DFT results

1. Cl6 Cr1 In2 Zn1 (Cm): r2SCAN+U+rVV10 m$_h$* (∥ b) 19 m₀, m$_h$ at 6° to [100] 30 m₀
2. F18 Mn7 (P$\bar{1}$): r2SCAN+U hole effective mass along the a axis 1.4 m₀